First-principles data

rhombohedral Lu2ScAlO6 in R3, rhombohedral by GGA-PBEsol (remark: doubtful) → conduction-band effective mass 1.96 m₀
hexagonal SnO2 in P6_3mc, hexagonal, two-dimensional crystal, 1 ML by r2SCAN+D3(BJ) → conduction-band effective mass 0.35 m₀
1T-HfSe2 in P-3m1, sheet, 2 layers by optB88-vdW → conduction-band effective mass 0.34 m₀
trigonal WSSe in P3m1, trigonal, two-dimensional crystal, 1 ML by PBE+SOC → conduction-band effective mass 0.41 m₀
hexagonal ordered In0.5Ga0.5S in P6_3mc, hexagonal by optB88-vdW → conduction-band effective mass 0.16 m₀
monoclinic AlIn5P3As3 in Cm, monoclinic by GGA-PBEsol → conduction-band effective mass 0.03 m₀
GaAl4P5 in I-4 by GGA-PBEsol (remark: doubtful) → conduction-band effective mass 0.33 m₀
Bi3SbS3Te3 in Pm by GLLB-SC → conduction-band effective mass 0.23 m₀